DFT (r2SCAN) gives half-Heusler ZrNiSb an E_f of -0.7 eV atom⁻¹.
DFT (r2SCAN) predicts that RbOsNbO6 (Cm) has an E_f of -2.0 eV atom⁻¹.
DFT (r2SCAN) gives Ni21SnB20 (Pm-3m) an E_f of -0.2 eV atom⁻¹.
r²SCAN+U+rVV10 predicts that MnSn5Cl12 (C2/m) has an E_f of -1.1 eV atom⁻¹.
DFT (r2SCAN) predicts that Eu2Os3B5 (C2) has an E_f of -0.5 eV atom⁻¹.
DFT (r2SCAN) gives Sc6SnSe5 (C2/m) an E_f of -1.6 eV atom⁻¹.
r²SCAN+rVV10 gives CsLiBaBr4 (P2_1/m) an E_f of -2.2 eV atom⁻¹.
r²SCAN+U predicts that Na6CoCl8 (R-3m) has an E_f of -1.9 eV atom⁻¹.
DFT (r2SCAN) predicts that ZrTiCu (P4/nmm) has an E_f of -0.1 eV atom⁻¹.
DFT (r2SCAN) predicts that Pd8GaAs2 (Immm) has an E_f of -0.4 eV atom⁻¹.
r²SCAN+rVV10 predicts that CsPtO2 (Cmcm) has an E_f of -1.1 eV atom⁻¹.
DFT (r2SCAN) predicts that Sc5CoNi2In2 (P4/mbm) has an E_f of -0.4 eV atom⁻¹.
r²SCAN+U predicts that MgCoSnO4 (Imma) has an E_f of -2.1 eV atom⁻¹.
DFT (r2SCAN) predicts that NbSiP (P4/nmm) has an E_f of -0.7 eV atom⁻¹.
DFT (r2SCAN) gives MgZr5In4 (P4/mmm) an E_f of -0.3 eV atom⁻¹.
DFT (r2SCAN) predicts that Ba3Cu2HgO6 (P4/mmm) has an E_f of -1.8 eV atom⁻¹.
DFT (r2SCAN) gives LiZrSbS4 (Imma) an E_f of -1.2 eV atom⁻¹.
r²SCAN+rVV10 gives NaCuZrCl6 (P-31c) an E_f of -1.8 eV atom⁻¹.
r²SCAN+U+rVV10 gives TiV2Cl6 (C2/m) an E_f of -1.7 eV atom⁻¹.
r²SCAN+rVV10 gives Tl2HgCl2F2 (I4/mmm) an E_f of -1.4 eV atom⁻¹.
DFT (r2SCAN) gives BaSrSnGe (Amm2) an E_f of -0.7 eV atom⁻¹.
DFT (r2SCAN) gives Ti2Pd2Cu3 (C2/m) an E_f of -0.3 eV atom⁻¹.
DFT (r2SCAN) predicts that Na4H2O (Pbam) has an E_f of -0.7 eV atom⁻¹.
r²SCAN+rVV10 predicts that C11H17F3N2O2 (P-1) has an E_f of -0.4 eV atom⁻¹.